First-principles data

r2SCAN meta-GGA run on LaNpO4(OH)2 in P-1 finished: formation energy from the elements = -2.45 eV atom⁻¹
r2SCAN meta-GGA run on intermetallic Rh2TiGa in I4/mmm finished: minimum Rh–Ga interatomic distance = 2.64 Å, minimum Rh–Ti interatomic distance = 2.64 Å
r2SCAN+rVV10 run on intermetallic La4Ni3Bi8 in P-4m2 finished: average QTAIM atomic volume of La = 23.5 Å^3, average QTAIM atomic volume of Ni = 15.6 Å^3, average QTAIM atomic volume of Bi = 33.9 Å^3
r2SCAN meta-GGA run on intermetallic Sr2Pt2Cu in Immm finished: Sr 4d partial density of states at the Fermi level per eV per Sr atom = 0.24, Pt 5d partial density of states at the Fermi level per eV per Pt atom = 0.17, Cu 3d partial density of states at the Fermi level per eV per Cu atom = 0.11
r2SCAN meta-GGA run on LaPdGeSi in Cmcm finished: real part of the dielectric constant at a wavelength of 633 nm = -0.44, imaginary permittivity ε″ at 633 nm = 17
r2SCAN meta-GGA run on CaFe5Si3 (calcium iron silicide) in Cmcm finished: m(Ca) = -0.05 Bohr magnetons
r2SCAN meta-GGA run on intermetallic YPt2Zn3 in P6/mmm finished: atomic volume = 17.0 Å³/atom
r2SCAN meta-GGA run on intermetallic Fe4CoRh in C2/m finished: elastic tensor component C44 = 123 GPa, elastic tensor component C55 = 103 GPa, elastic tensor component C66 = 125 GPa, elastic tensor component C15 = -32.2 GPa, elastic tensor component C25 = -2.6 GPa, elastic tensor component C35 = 30.5 GPa
r2SCAN meta-GGA run on AgSO4 in P-1 finished: formation energy from the elements = -1.01 eV atom⁻¹
r2SCAN+rVV10 run on Ba2CaGaTe5 in Cmc21 finished: Vzz(Ca) = -0.88 ×10²¹ V/m², (Vxx − Vyy)/Vzz at the Ca site = 0.16, modulus of the calcium nuclear quadrupole coupling e²Qq/h = 0.864 MHz, highest-frequency Ca NQR line = 0.185 MHz, Vzz(Ga) = -2.17 ×10²¹ V/m², (Vxx − Vyy)/Vzz at the Ga site = 0.41
r2SCAN meta-GGA run on intermetallic V2NiPt8 in Immm finished: average on-site plus induced spin moment μs per Ni = 0.66 Bohr magnetons
r2SCAN+U run on CoSeO3·2H2O in P21/c finished: elastic tensor component C11 = 138 GPa, elastic tensor component C12 = 37.6 GPa, elastic tensor component C13 = 34.2 GPa, elastic tensor component C22 = 78.1 GPa, elastic tensor component C23 = 32.5 GPa, elastic tensor component C33 = 65.6 GPa